crystal	space group	case	functional	remark	result
CH3N(CH)CH2 adsorbed on Pt(111)	-	-	RPBE//rev-vdW-DF2	the same calculation in rev-vdW-DF2 missed its lab check	formation energy taking CH₄(g), NH₃(g) and H₂(g) as reference states 3.64 eV
(NH₂ + H)/Si(100)-(2×1) with one pair on every dimer and all pairs oriented alike along the row	-	band of the symmetric C-H stretch of CH3 bonded to C (3 modes per cell) at the reacting site after the step N-H* + Hf(NEtMe)4 → N-Hf(NEtMe)3* + HNEtMe, simulation cell of 1.2 nm²	r2SCAN+rVV10	not checked against measurements; the product may have lower forms	out-of-plane IR intensity per cell 20 km/mol
gaseous AlCl3(PMe3)	-	name: trichloro(trimethylphosphine)aluminium	binary-encounter-Bethe (BEB) theory on G0W0 levels//ωB97X-D3(BJ)	not checked against measurements	electron-impact total ionization cross section (TICS) at 12 eV 0.634 Å²; electron-impact total ionization cross section (TICS) at 15 eV 3.74 Å²; electron-impact total ionization cross section (TICS) at 20 eV 10.0 Å²; electron-impact total ionization cross section (TICS) at 30 eV 18.6 Å²; electron-impact total ionization cross section (TICS) at 50 eV 25.1 Å²; electron-impact total ionization cross section (TICS) at 70 eV 25.9 Å²
hydrogen-covered diamond (001) with 2×1 periodicity	-	neutral Ge atom on C's site, surface supercell of 1.01 nm²	r2SCAN+rVV10	-	QTAIM charge of the Ge atom in the sixth atomic layer 1.70 e; Bader charge of the Ge atom (in the ninth atomic layer) 1.70 e
ditantalum nitride (Ta₂N)	P3̄m1	suspended (011̄1)-oriented film, 1.87 nm in thickness,, atomic layers: 24, termination: Ta on N (both faces), unrelaxed first interlayer spacing: 0.18 Å, temperature: 300 K, current direction: [21̄1̄0]	RPBE on rescaled r2SCAN geometries	not checked against measurements	G_ball/W 14.7 G₀/nm; Sharvin conductance per unit area 0.605 ×10¹⁵ S/m²; (G_bal/A)/(G_bal/A)_bulk 0.890; relative conductivity σ/σ_bulk (constant-τ approximation, same τ for both) 0.593
pristine Au(111)	-	ordered monolayer of the carboxylic acid C13H23F3O2 (R-COOH → RCOO* + ½ H2, R = 12,12,12-trifluorododecyl), packing density 4.58 molecules/nm², 1 per supercell	r2SCAN+rVV10 on rev-vdW-DF2 geometries	not checked against measurements; without the herringbone reconstruction	monolayer formation energy per molecule from the uncoated substrate and the vapor (negative values favorable) -0.84 eV; work function Φ of the uncoated substrate 5.25 eV
extra O atom at an interstitial site near the amorphous Hf₀.₅Zr₀.₅O₂/amorphous SiO₂ interface	-	amorphous Hf₀.₅Zr₀.₅O₂ layer, 5.8 Å away from interface 2, bonded to 2 oxygen when the charge is +2, and to 1 hafnium and 2 zirconium when it is -2	r²SCAN	one site in one model; its depth differs with its charge; the same calculation in HSE06 missed its lab check	effective correlation energy U_eff at charge state +1 -0.26 eV; effective correlation energy U_eff at charge state 0 1.16 eV
ordered Hf₀.₅Zr₀.₅O₂	Pc	F_O–Ti_Hf, polar orthorhombic phase, Hf and Zr in alternate (001) planes, charge 0, spin 1/2, on the O site with 2 Hf and 1 Zr at a mean 2.11 Å, about C1 symmetry, nucleus: Zr with 7 O at 2.04 to 2.25 Å, 3.35 Å from the atom with the most spin	HSE	-	spin density integrated over the atom's Voronoi cell 0.002 electrons; s-orbital spin population in the atom's PAW sphere 0.001 electrons; d-orbital spin population in the atom's PAW sphere 0.002 electrons
nitrogen vacancy near the interface of (0001)-oriented GaN with Al₂SiO₅	-	4.1 Å into the GaN from interface 1, the Ga face, (0001), of GaN against Al2SiO5, total charge +1, reaction: the N vacancy + H2 → 2 H on its cations	r2SCAN + transition-state theory with a kT/h prefactor	one path at one site in one model; the H2 is bound to the site; more than one step, with one saddle converged; not checked against measurements	zero-point-corrected log10 of the reverse reaction rate in s⁻¹ at 125 °C -9.9; zero-point-corrected log10 of the reverse reaction rate in s⁻¹ at 400 °C -0.3
bare Ru(0001) surface	-	band of the symmetric N-C stretch of CH3 bonded to N (one mode per cell) at the reacting site before the step NMe2* + H* → HNMe2 (earlier: HNMe2 dissociates at a bond to H), simulation cell of 1.0 nm²	rev-vdW-DF2	not checked against measurements	out-of-plane IR intensity per cell 5.2 km/mol
hydroxylated wurtzite ZnO(0001), with 5.6 bridging OH per nm²	-	Zn atom (in C2H5Zn; bonded to C, and to 2 O of the surface) of reacted ZnEt2 (split into C2H5Zn (on O) and C2H5 (on Zn)), coverage 0.92 per nm²	r2SCAN on r2SCAN+rVV10 geometries	the slab has an unscreened polarization field; other products may be lower	Bader charge on Zn in the ground state 1.04 e; final-state Bader charge of Zn, including the core-hole charge 1.60 e; core-hole-induced increase in the adsorbate's Bader electron count (overestimates CT) 0.24
MoO₂I₂* → MoO₂I* + I* on Mo(111)	-	-	RPBE//rev-vdW-DF2	it probably has a faster way to split	saddle-point energy with respect to the gaseous reactant -4.77 eV
monoclinic hafnium oxide	-	S_O–V_O, charge +1, spin 1/2, on the O site with 3 Hf at a mean 2.08 Å and the O site with 3 Hf at a mean 2.08 Å, about C1 symmetry, nucleus: O with 4 Hf at 2.10 to 2.29 Å, 2.15 Å from the atom with the most spin	r2SCAN on HSE06 geometries	-	electric quadrupole interaction constant eQV_zz/h of O-17 0.81 MHz; spin density integrated over the atom's Voronoi cell 0.061 electrons
RuF₅ adsorbate on the aluminum-terminated (100) face of RuAl already covered by 14.9 additional aluminum atoms per square nanometer	-	A = 1.07 nm²	rev-vdW-DF2	this method missed its lab check on clean surfaces; the surface itself rearranges; it may split as it lands; the layer is metastable	chemisorption or physisorption energy (negative if bound) -7.40 eV; change in adsorption energy relative to the clean surface (positive = weaker binding) 1.52 eV
gaseous ZnCl(OtBu)	-	name: (tert-butoxo)chlorozinc	binary-encounter-Bethe (BEB) theory on Hartree-Fock orbitals with an ωB97M-V threshold	this method missed its lab check	total electron ionization (EI) cross-section maximum 17.2 Å²
amorphous Al₂O₃ film on amorphous In₃GaZn₂O₈	-	O atom (bonded to 2 Al at 1.93 to 1.98 Å, 1 Zn at 1.98 Å and 1 In at 2.18 Å; 3.0 Å from the defect's centre; 0.5 Å into the amorphous In3GaZn2O8 from the interface) at an In vacancy with added H (charge -2; 2.3 Å into the amorphous In3GaZn2O8 from the interface) in a stack	r2SCAN ΔSCF on HSE06 geometries	atoms' shifts narrowly missed their lab check; one small model of the interface; includes a wider rearrangement of the stack; atoms move off their sites	O 1s CLS vs. the same atom with the defect absent -0.18 eV
tantalum nitride (TaN)	P6̄m2	Arᵢ, kick-out configuration with Ar on the N site, P_Ar = 1 bar, in the absence of compound formation	r²SCAN	not checked against measurements; the small cell strains the interstitial, raising its energy; a lower, broken-up form of the interstitial isn't counted	log10 of the equilibrium concentration of dissolved Ar in atoms per host atom at 100 °C -238.1; log10 of the equilibrium concentration of dissolved Ar in atoms per host atom at 400 °C -135.1; log10 of the equilibrium concentration of dissolved Ar in atoms per host atom at 800 °C -87.3
indium zinc oxide (amorphous, 1 In per 5 Zn)	-	hydroxyl's H at an O vacancy holding two H (charge +2)	LAK on r2SCAN geometries	such values missed their lab check, which had only other elements; a learned potential made the glass; some sites include a lasting rearrangement of the glass	mean magnitude of the ²H quadrupolar coupling constant C_Q over 6 sites 0.198 MHz; ²H nuclear quadrupole coupling constant C_Q (absolute value, minimum over 6 sites) 0.134 MHz; unsigned quadrupolar coupling C_Q of the ²H nucleus, greatest value among 6 sites 0.278 MHz; SD (1σ) of abs(C_Q) for ²H over 6 sites 0.056 MHz
amorphous SiO2 with 4.1 Si-CH3 per nm²	-	one impact of a neutral 25 eV Kr atom, incident along the normal, aimed at a point 0.1 Å from the highest Si atom, on a line that passes 1.28 Å from H 1.7 Å above the top and 1.40 Å from C 0.8 Å above the top, slab at 0 K, depths below the host's highest atom, negative above it	r2SCAN molecular dynamics	one trajectory, not a mean; a learned potential made the glass	nearest-neighbor distance of the projectile at t = 1.3 fs 3.11 Å; nearest-neighbor distance of the projectile at t = 10.3 fs 2.51 Å; nearest-neighbor distance of the projectile at t = 19.3 fs 2.09 Å; nearest-neighbor distance of the projectile at t = 28.3 fs 2.20 Å; nearest-neighbor distance of the projectile at t = 37.3 fs 2.23 Å; nearest-neighbor distance of the projectile at t = 47.8 fs 1.84 Å
ordered ZnSe₀.₂₅S₀.₇₅	P4̄3m	Gd_Zn, ordered phase of the alloy	HSE06 + a hydrogenic model with r2SCAN's band mass	the host's gap may be too narrow; this method missed its lab check; 4f levels left out	E(1+/0) - E_VBM 3.00 eV; donor ionization energy (1+/0) 0.03 eV
zinc blende indium phosphide	F4̄3m	Si_P, charge 0, spin 1/2, about Cs symmetry, nucleus: In with 4 P at 2.56 to 2.57 Å, 6.47 Å from the atom with the most spin, mean of 2 alike	r2SCAN on HSE06 geometries	sensitive to the k-mesh; the isotropic part lacks core polarization; in a test radical the isotropic part was over 25% off the all-electron value	Fermi contact hyperfine parameter a of ¹¹⁵In -19.9 MHz; axial hyperfine parameter b for indium-115 (with A∥ = a + 2b) 6.25 MHz
Si2N2O	Cmc21	Al on Si's site next to O on N's site, in its lowest form at each charge	HSE	the supercell may bias an open shell's anisotropy; not checked against measurements	hydrostatic strain-induced shift in formation energy for charge state q = +1 at ΔV/V = -1.5%, with EF at the valence band maximum 12 meV; hydrostatic strain-induced shift in formation energy for charge state q = +1 at ΔV/V = +1.5%, with EF at the valence band maximum -28 meV; formation energy at -2% (001) biaxial strain relative to the unstrained crystal, charge state +1, Fermi level at the valence band maximum -35 meV; ΔEf (q = +1, EF = E_VBM) at -1% strain under uniaxial stress along [100] 19 meV; ΔEf (q = +1, EF = E_VBM) at +1% strain under uniaxial stress along [100] -27 meV
the product complex of the gas-phase protolysis Ni(CH2CHCH2)Cp + HBr → Ni(CH2CHCH2)Br + CpH	-	singlet	ωB97X-D3(BJ)	-	nickel–carbon distance for the bond that the reaction cleaves 2.16 Å; Mayer bond order (MBO) of the Ni–C bond cleaved during the reaction 0.80; hydrogen–bromine distance for the bond that the reaction cleaves 5.08 Å; Mayer bond order (MBO) of the H–Br bond cleaved during the reaction 0.00; Ni–Br distance (bond formed in the reaction) 2.31 Å; bond order (Mayer) of the Ni–Br bond formed on going from reactants to products 0.78
indium zinc oxide (amorphous, 1 In per 2 Zn)	-	Zn atom (neighbours O at 1.96, 1.98, 2.12 and 2.23 Å; H at 1.81 Å; nearest metal Zn at 2.68 Å; 1.81 Å from the defect) at an O vacancy with one H 4.2 Å away (charge -1; as H on metal; the missing O was bonded to 2 In and 2 Zn; the metals nearest to the vacant site are In at 1.6 Å, Zn at 2.0 Å, Zn at 2.5 Å, In at 3.1 Å and Zn at 3.3 Å)	r²SCAN	such values missed their lab check; a learned potential made the glass; it may ionize in a larger cell; metals trap two of the electrons, and in HSE06 such forms are almost never as stable as charge +1	⁶⁷Zn quadrupole coupling constant (C_Q) -17.7 MHz; EFG tensor asymmetry 0.39